Simulation summary

- amorphous InGaZnO4 of low density (5.24 g/cm³), O atom (bonded to 1 In and 2 Ga; 3.45 Å from the defect) at an O vacancy (charge +2; the missing O was bonded to 2 Ga and 1 Zn; nearest metals Zn at 2.3 Å, Ga at 2.5 Å, Ga at 2.7 Å, In at 3.3 Å and Ga at 3.8 Å): r2SCAN (remark: such values missed their lab check; a learned potential made the glass; includes a lasting rearrangement of the glass) quadrupole coupling C_Q of ¹⁷O 2.81 MHz, field-gradient asymmetry η 0.43